crystal  system  method  remark  result
clean TiN(100)  reaction [C4H9S]* + WOCl4 → Cl* + [C4H9S]WOCl3 at a full inhibitor layer of butanethiol (bound by BuSH → C4H9S* + ½ H2; 5.6 per nm²), 1.78 nm² surface unit cell, gas-phase pressure of 10 Pa  transition-state theory on optB88-vdW//r2SCAN+rVV10  not checked against measurements; from a constrained structure, not a true saddle; other bonds change too; the adsorbed precursor is ionized, so this holds only at about one per cell; the reference layer relaxed to a lower form; the top may be a constrained point on the way into the layer; with estimated vibrations  log10 of the site-normalised net rate (s⁻¹) at 250 °C, parallel reactions not considered -13.4; log10 of the site-normalised net rate (s⁻¹) at 400 °C, parallel reactions not considered -10.8; log10 of the site-normalised net rate (s⁻¹) at 550 °C, parallel reactions not considered -9.1
amorphous HfO₂ with 6.7 OH/nm²  reaction O-[C8H11O2Si]* + HfCp(NMe2)3 → O-Hf(C5H5)(NMe2)2* + [C8H11O2Si]NMe2* (HfCp(NMe2)3 = (cyclopentadienyl)tris(dimethylamido)hafnium) at a full inhibitor layer of trimethoxy(phenyl)silane (bound by SiPh(OMe)3 + H* → SiC8H11O2* + CH4O; 2.5 per nm²), less one molecule per cell,, 1.19 nm² surface unit cell  r2SCAN+rVV10  not checked against measurements; an unconfirmed saddle; one patch of a glass that a learned potential made; other bonds change too; the reference layer relaxed to a lower form  transition-state energy relative to the separated reactants 1.00 eV; energy barrier with respect to the adsorbed state 2.10 eV
amorphous SiO2 with 4.1 OH per nm²  reaction Mo(MeCp)(CO)2(NO) → Mo(MeCp)(CO)(NO)* + CO (Mo(MeCp)(CO)2(NO) = dicarbonyl(methylcyclopentadienyl)(nitrosyl)molybdenum) at a full inhibitor layer of bis(dimethylamino)dimethylsilane (bound by SiMe2(NMe2)2 + H* → SiC4H12N* + C2H7N; 2.1 per nm²), 1.45 nm² cell  r2SCAN+rVV10  not checked against measurements; an unconfirmed saddle; one patch of a glass that a learned potential made; the slab has a lower form  transition-state energy relative to the separated reactants 1.40 eV; energy barrier with respect to the adsorbed state 2.16 eV; transition-state energy difference between the inhibited and uninhibited surfaces (inhibited − uninhibited, each at its best site) 0.60 eV
bare W(110)  reaction [C6H5N]H* + SiH3(NiPr2) → [C6H5N]SiH3* + HNiPr2 (SiH3(NiPr2) = (diisopropylamino)silane) at a full inhibitor layer of aniline (bound by aniline → C6H6N* + ½ H2; 2.7 per nm²), 1.48 nm² cell  optB88-vdW//r2SCAN+rVV10  not checked against measurements; an unconfirmed saddle; other bonds change too; the true top may be higher  transition-state energy relative to the separated reactants -0.81 eV; energy barrier with respect to the adsorbed state 0.72 eV